1. cesium barium vanadium bromide Cs2BaVBr6 [P2_1/c, no. 14]: GGA-PBE mass density 4.03 g/cc, decomposition energy (negative if stable) 61 meV per atom, cohesive energy (E_coh) 3.33 eV atom⁻¹
2. lithium erbium sulfide LiErS2 [R-3m, no. 166]: rev-vdW-DF2 mass density 5.05 g/cc, decomposition energy (negative if stable) -56 meV per atom